Formula & Symmetry & Theory & Remark & Energy of mixing from Li2Sn2Se3 and Li2Pb2Se3 in the C2/m structure [meV/atom] \\
\hline
Li2SnPbSe3 & Cm, #8 & B3PW91 & doubtful: it includes the strain energy of another functional's geometry & -0.137 \\